compound  symmetry  case  theory  mean density of states in a window of roughly ±0.2 eV centred on E_F [states/eV per atom]
LaAlGe  -  slab cut parallel to the (110) plane, ~8 Å thick, outermost Al replaced by In  DFT-PBEsol  0.504
Ni3CuSn2 (11-20)  P-6m2  d_slab = 8.6 Å  DFT (r2SCAN)  0.572